crystal & space group & functional & result \\
\hline
EuSc3(BO3)4 & C2/c & r2SCAN meta-GGA & mean Eu Bader volume 15.6 Å³; mean Sc Bader volume 8.4 Å³; mean B Bader volume 1.5 Å³; mean O Bader volume 14.3 Å³ \\
triclinic MgV8(PO4)12 & P1 & r2SCAN+U & mean Mg Bader volume 4.9 Å³; mean V Bader volume 6.6 Å³; mean P Bader volume 2.8 Å³; mean O Bader volume 15.3 Å³ \\
triclinic Li8FeO6 & P-1 & r2SCAN+U & mean Li Bader volume 2.8 Å³; mean Fe Bader volume 7.3 Å³; mean O Bader volume 15.4 Å³ \\
tetragonal HfCu4Zn8 & I4/mmm & r2SCAN meta-GGA & mean Hf Bader volume 15.6 Å³; mean Cu Bader volume 12.8 Å³; mean Zn Bader volume 13.8 Å³ \\
orthorhombic Cs2ThF6 & Immm & r2SCAN meta-GGA & mean Cs Bader volume 35.4 Å³; mean Th Bader volume 17.5 Å³; mean F Bader volume 16.3 Å³ \\
orthorhombic Ca2Ir3Ga5 & Ibam & r2SCAN meta-GGA & mean Ca Bader volume 13.1 Å³; mean Ir Bader volume 24.5 Å³; mean Ga Bader volume 16.1 Å³ \\
monoclinic Cs3PaSn2Te6 & C2/m & r2SCAN+rVV10 & mean Cs Bader volume 40.8 Å³; mean Pa Bader volume 22.7 Å³; mean Sn Bader volume 26.6 Å³; mean Te Bader volume 47.3 Å³ \\
trigonal Ba3Fe2HfO9 & P-3m1 & r2SCAN+U & mean Ba Bader volume 20.6 Å³; mean Fe Bader volume 7.2 Å³; mean Hf Bader volume 9.7 Å³; mean O Bader volume 12.3 Å³ \\
cubic AgBi5S8 & F-43m & r2SCAN+rVV10 & mean Ag Bader volume 24.9 Å³; mean Bi Bader volume 23.2 Å³; mean S Bader volume 30.7 Å³ \\
SrCa5Mg4 & P4/mmm & r2SCAN meta-GGA & mean Sr Bader volume 34.7 Å³; mean Ca Bader volume 24.4 Å³; mean Mg Bader volume 48.2 Å³ \\
trigonal NaPbBiBr6 & P-31c & r2SCAN+rVV10 & mean Na Bader volume 10.0 Å³; mean Pb Bader volume 25.2 Å³; mean Bi Bader volume 21.9 Å³; mean Br Bader volume 40.6 Å³ \\
orthorhombic Rb2CuHgBr5 & Cmc2_1 & r2SCAN+rVV10 & mean Rb Bader volume 27.5 Å³; mean Cu Bader volume 16.4 Å³; mean Hg Bader volume 21.9 Å³; mean Br Bader volume 37.9 Å³ \\
hexagonal barium hexagallate & P6_3mc & r2SCAN meta-GGA & mean Ba Bader volume 21.2 Å³; mean Ga Bader volume 7.4 Å³; mean O Bader volume 11.9 Å³ \\
Pt3Sb & I4/mmm & r2SCAN meta-GGA & mean Pt Bader volume 17.3 Å³; mean Sb Bader volume 15.4 Å³ \\
cubic YMgRh4 & F-43m & r2SCAN meta-GGA & mean Y Bader volume 14.3 Å³; mean Mg Bader volume 6.2 Å³; mean Rh Bader volume 20.0 Å³ \\
SbO2H5Cl6 & C2/c & r2SCAN+rVV10 & mean Sb Bader volume 12.2 Å³; mean O Bader volume 18.0 Å³; mean H Bader volume 1.9 Å³; mean Cl Bader volume 30.4 Å³ \\